Formula	Symmetry	Case	Theory	Remark	Result
diamond cubic elemental silicon	Fd-3m	pair made of a substitutional N dopant and a substitutional C dopant, charge -1, C3v symmetry, local vibrational mode: the 2nd highest of 2, 2-fold degenerate	DFT-r2SCAN	-	change in harmonic vibrational frequency on ¹⁵N labelling of the ¹⁴N atom of the defect -18.0 cm^-1
wurtzite gallium(III) nitride	-	Si atom occupying a Ga lattice site, charge +1, C3v symmetry, local vibrational mode: the 5th highest of 5, in a phonon gap	DFT-r2SCAN	its lab check passed, but had no case like this	Δω<sub>harm</sub> (²⁸Si→³⁰Si at defect Si) -5.6 cm^-1; harmonic ¹⁴N → ¹⁵N isotope shift for an N atom 1.79 Å from the defect Si atom -1.8 cm^-1
beta-trisilicon tetranitride	-	pair made of a P atom occupying a Si lattice site and a B atom occupying a Si lattice site, charge 0, C1 symmetry, local vibrational mode: the 4th highest of 6, mostly of atoms other than the defect's P and B, in a phonon gap	DFT-r2SCAN	its lab check passed, but had no case like this	¹¹B→¹⁰B isotope shift of the harmonic frequency for the defect's B atom 2.6 cm^-1; harmonic ¹⁴N → ¹⁵N isotope shift for an N atom 1.61 Å from the defect B atom -12.5 cm^-1
alpha-quartz SiO2	P3221	C on Si's site next to interstitial H, charge +1, C1 symmetry, local vibrational mode: the highest of 6, mainly a stretch of O-H	DFT-r2SCAN	-	change in harmonic wavenumber upon deuteration at the defect's H site -1002.5 cm^-1; ratio of harmonic wavenumbers before and after replacing the H atom in the defect with deuterium 1.373; harmonic isotopic shift on replacing ¹⁶O with ¹⁸O at a site 0.97 Å from the defect's H -12.0 cm^-1